With PBEsol+DMFT, we obtain for monoclinic Ni7Li3 in C2/m a largest lasting moment of a d shell in the paramagnet of 0.274 μB, a largest instantaneous moment of a d shell of 1.005 μB and a mass enhancement of the quasiparticles of 2.152.
With DFT-PBEsol, we obtain for Ta11Mo in Immm a bulk modulus of 212 GPa.